| Compound | Symmetry | System | Functional | Remark | Lattice thermal conductivity at 200 K [W/(m K)] | Lattice thermal conductivity at 400 K [W/(m K)] | Lattice thermal conductivity at 600 K [W/(m K)] |
|---|---|---|---|---|---|---|---|
| cubic diamond (C) | - | substitutional Sr dopant, charge state -1, 1 unpaired electron, free-carrier scattering neglected, defect concentration 1 × 10²⁰ cm⁻³ | r²SCAN + T-matrix and Boltzmann transport | this method missed its lab check on dopants that give free carriers; leaves out scattering by the defect's spin or reorientation; its structure depends on the supercell's size | 422 | 358 | 336 |
| zinc-blende GeSi | - | Ga on the Si site, modeled as ordered, q = -1 defects at 1E20/cm³, no phonon scattering by electrons or holes | r²SCAN + T-matrix and Boltzmann transport | this method missed its lab check on dopants that give free carriers; the real, disordered material conducts heat much less well | 104 | 57.5 | 41.2 |
| 3C-SiC | F-43m | Ti on C's site, charge +2, Ti relaxed off the site, like an interstitial beside a vacancy, no free-carrier scattering, 1e20 defects/cm³ | r²SCAN + T-matrix and Boltzmann transport | this method missed its lab check on dopants that give free carriers; the defect's scattering is probably a little low; may not be converged in the phonon mesh | 281 | 152 | 110 |
| BN | #216 | F on the N site, charge state +1, 1 unpaired electron, free-carrier scattering neglected, defect concentration 1 × 10²⁰ cm⁻³ | HSE06 (partly with r²SCAN force constants) + T-matrix and Boltzmann transport | the same calculation in r2SCAN missed its lab check on dopants that give free carriers; the defect's scattering is probably a little low; leaves out scattering by the defect's spin or reorientation; from a small supercell, whose images affect the defect strongly; rough, as an atom is too loosely held to be harmonic; rough, as its distortion may be an artifact of one k-point | 335 | 306 | 269 |
| alpha-Ga2O3 | #167 | C on the Ga site, q = +1, C relaxed off-site, no electron–phonon scattering, defect density 1e20 cm⁻³, isotropic average | PBEsol (partly with r²SCAN force constants) + T-matrix and Boltzmann transport | the same calculation in r2SCAN missed its lab check on dopants that give free carriers; the defect's scattering is probably a little low | 18.5 | 9.31 | 6.41 |
| B4 ZnO | - | Li on the Zn site, -1 charge state, 1 × 10²⁰ defects per cm³, excluding scattering by free carriers, isotropic average | HSE06 (partly with r²SCAN force constants) + T-matrix and Boltzmann transport | the same calculation in r2SCAN missed its lab check on dopants that give free carriers; the defect's scattering is probably a little low | 69.9 | 31.8 | 19.9 |
| GaInZnO4 | #160 | oxygen vacancies, 1 × 10²⁰ cm⁻³ defects of charge +2 on oxygen sites surrounded by 1 Zn and 3 In, ordered structural model, phonon scattering by carriers ignored, mean over crystal directions | HSE06 (partly with r²SCAN force constants) + T-matrix and Boltzmann transport | the same calculation in r2SCAN missed its lab check on dopants that give free carriers; the defect's scattering is probably a little low; the real, disordered material conducts heat much less well; a lower structure may have been missed; this charge state may not be the stable one | 32.9 | 15.2 | 9.97 |
| cubic GaAs | - | Sb on the Ga site, charge state +1, 1 unpaired electron, free-carrier scattering neglected, defect concentration 1 × 10²⁰ cm⁻³ | r²SCAN + T-matrix and Boltzmann transport | this method missed its lab check on dopants that give free carriers; the defect's scattering is probably a little low; leaves out scattering by the defect's spin or reorientation | 26.5 | 15.8 | 11.3 |